compound	symmetry	system	theory	remark	result
bixbyite yttrium oxide	-	substitutional Sn impurity at the Y site, on the Y site with 6 O neighbours at a mean 2.28 Å, net spin 1 μB at charge -2 and 0 μB at charge -3	r²SCAN	one charge is never the lowest (negative U); this method missed its lab check	transition level above valence band (-2/-3) 4.57 eV; transition level below conduction band (-2/-3) 0.10 eV
GaAl₇N₈	Cm	substitutional Li impurity at the Al site, an ordered alloy, on the 2a site with 4 N neighbours at a mean 1.90 Å	r²SCAN with HSE06 band edges + a polaron self-interaction correction	a lower state may be missing; the host's gap may be too narrow	transition level above valence band (-1/-2) 2.11 eV; transition level below conduction band (-1/-2) 3.12 eV
Ga₃AlP₄	P4̄3m	substitutional Ba impurity at the Ga site, an ordered alloy	DD-RSH-CAM	this method missed its lab check	transition level above valence band (+1/0) 0.43 eV; transition level below conduction band (+1/0) 1.94 eV; transition level above valence band (0/-1) 1.09 eV; transition level below conduction band (0/-1) 1.29 eV
arsenic atom replacing gallium in a free-standing GaSe monolayer	-	-	r²SCAN+rVV10 with spin–orbit coupling	such values missed their lab check	transition level above valence band (0/-1) 2.03 eV; transition level below conduction band (0/-1) 0.54 eV; transition level relative to the vacuum level (0/-1) -4.03 eV
added Mn atom in a-Si₂N₂O	-	mean over cells' lowest sites	DD-PBE0 on r²SCAN geometries	not checked against measurements; a learned potential made the glass; the guest binds to a flaw of the glass in some cells; this method may prefer other sites	transition level above valence band (+2/0) 2.71 eV
Si2N2O	Cmc21	Sb on Si's site, net spin 1 μB at charge -2 and 0 μB at charge -3, in a metastable form at charge -3	HSE	one charge is never the lowest (negative U); the same atoms are lower as another defect	transition level above valence band (-2/-3) 5.55 eV; transition level below conduction band (-2/-3) 1.04 eV
wurtzite beryllium oxide	-	beryllium divacancy, in its lowest form at each charge	HSE	the spin is unsure; not checked against measurements	transition level above valence band (-1/-2) 2.44 eV; pressure coefficient of the transition level's height above the valence band (-1/-2) 11 meV/GPa; pressure coefficient of the transition level's depth below the conduction band (-1/-2) 39 meV/GPa
hexagonal lanthanum oxide	P3̄m1	substitutional Co impurity at the La site, net spin 2 μB at charge -2 and 1 μB at charge -3	HSE	it has rearranged away from the named sites; the host itself traps this carrier about as well	transition level above valence band (-2/-3) 4.93 eV; transition level below conduction band (-2/-3) 0.31 eV
Al2SbAs	P-4m2	interstitial Cu, an ordered alloy	r²SCAN+rVV10 with HSE06 band edges + a hydrogenic model with r²SCAN's band mass	a lower state may be missing; spin-orbit coupling matters here, and is left out; less sure for a partly filled d or f shell	transition level above valence band (+1/0) 1.31 eV; transition level below conduction band (+1/0) 0.02 eV
yttrium interstitial in amorphous SiOCN with 11% hydrogen	-	mean over cells' lowest sites	r²SCAN+rVV10 on r²SCAN geometries	not checked against measurements; the glass is a bond-switching model; charge or spin leaves the guest in some cells	transition level above valence band (+1/0) 3.37 eV
yttrium interstitial in amorphous SiBCN with 8% hydrogen	-	mean over cells' lowest sites	PBEsol on r²SCAN geometries	not checked against measurements; the glass is a bond-switching model; the guest binds to a flaw of the glass in some cells; a charge between them is left out, as it didn't stay on the guest	transition level above valence band (+3/+1) 0.04 eV
In₃AlAs₄	P4̄3m	substitutional Re impurity at the Al site, an ordered alloy	G0W0 from r²SCAN + r²SCAN+rVV10 relaxation energies	spin-orbit coupling matters here, and is left out; less sure for a partly filled d or f shell; not converged with the cell's size; not checked against measurements	transition level above valence band (+1/0) 0.61 eV
interstitial atom of Mo sitting inside the free-standing MoSi₂N₄ monolayer	-	-	r²SCAN+rVV10 with spin–orbit coupling	such values missed their lab check	transition level above valence band (+2/+1) -0.40 eV; transition level below conduction band (+2/+1) 2.30 eV; transition level relative to the vacuum level (+2/+1) -5.88 eV
cubic Sc2O3	Ia-3	Mg on Sc's site next to interstitial H, in its lowest form at each charge	r²SCAN	the pair may not be bound; its two charges lie on unlike sites or axes; not checked against measurements	transition level above valence band (0/-2) 3.32 eV; pressure coefficient of the transition level's height above the valence band (0/-2) 10 meV/GPa; pressure coefficient of the transition level's depth below the conduction band (0/-2) -1 meV/GPa
wurtzite aluminum nitride	-	pair made of a substitutional O impurity at the N site and a substitutional Sc impurity at the Al site, in its lowest form at each charge	DD-r²SCAN	not checked against measurements	transition level above valence band (+1/0) 5.32 eV; pressure coefficient of the transition level's height above the valence band (+1/0) 12 meV/GPa; pressure coefficient of the transition level's depth below the conduction band (+1/0) 31 meV/GPa
4H-silicon carbide	P6₃mc	pair made of C on the Si site and a substitutional F impurity at the C site, on the hexagonal site of Si and the quasi-cubic site of C, net spin 0 μB at charge +1 and 1 μB at charge 0	HSE	may be a broken-symmetry spin state	transition level above valence band (+1/0) 1.97 eV; transition level below conduction band (+1/0) 1.17 eV